First-principles data

Crystal & Space group & System & Functional & Shortest Br-Ni interatomic distance [Å] & Shortest Br-Si interatomic distance [Å] & Distance from Br to the nearest ideal Si lattice site (vacant) [Å] & d(Br–nearest vacant Ni site) [Å] \\
\hline
dinickel silicide & Pnma, #62 & Br_i migration, ground state Br on a Si site with the Si kicked out, highest saddle point for migration along [010], Br coordinated by 7 Ni and 2 Si, host Ni and Si displaced from lattice sites & r2SCAN meta-GGA & 2.19 & 2.28 & 0.90 & 1.5 \\